Calculated properties

When hexagonal CdSe(11-20) on an orthorhombic GeSe(100) substrate is calculated with r2SCAN+rVV10 with HSE06 band edges, the VBO (CdSe relative to GeSe) is -0.964 eV and the CBO (CdSe relative to GeSe) is -0.839 eV.
When rhombohedral Ge4As2Te7(0001) on a rhombohedral Bi2Te2S(0001) substrate is calculated with r2SCAN+rVV10 with HSE06 band edges, the VBO (Ge4As2Te7 relative to Bi2Te2S) is 0.735 eV.
When hexagonal MgTe(11-20) on a ferroelectric orthorhombic HfO2(110) substrate, lattice match 2 is calculated with r2SCAN+rVV10 with HSE06 band edges, the VBO (MgTe relative to HfO2) is 3.39 eV and the CBO (MgTe relative to HfO2) is 0.465 eV.
When Pnma SrY2O4(001) on Fd-3m Ge(110), fit 2 is calculated with r2SCAN+rVV10 with HSE06 band edges, the VBO (SrY2O4 relative to Ge) is -3.86 eV and the CBO (SrY2O4 relative to Ge) is 0.775 eV.